First-principles data

formula; symmetry; method; electron effective mass [m_e]
LiAgWO4; I-4, No. 82; r2SCAN; 0.72